{"formula": "atomic O adsorbed on α-cristobalite SiO2(101) with 4.9 Cl per nm²", "case": "coverage 0.61 per nm²", "xc": "RPBE-D3//r2SCAN+rVV10", "remark": "not checked against measurements; at best metastable, as a reacted form is lower in r2SCAN+rVV10; a bond of the surface opens", "adsorption energy, negative when adsorption is favourable [eV]": -0.89, "E(adsorbate/surface) − E(surface) − ½E(O2) [eV]": 2.01}